When regular Si–Si bond near the Si(001)/Si₄O₅N₂ interface (1.0 Å into the Si from interface 1, total charge 0, reaction: Si-Si + H2S → Si-SH + H-Si) is calculated with HISS (remark: one path at one site in one model; not checked against measurements), the energy change from the isolated neutral site and gaseous H₂S to the initial state is 0.10 eV, the saddle-point energy relative to the neutral site and H₂S at infinite separation is 2.01 eV and the energy of the reaction-path end point relative to the neutral site and H₂S at infinite separation is 0.8 eV.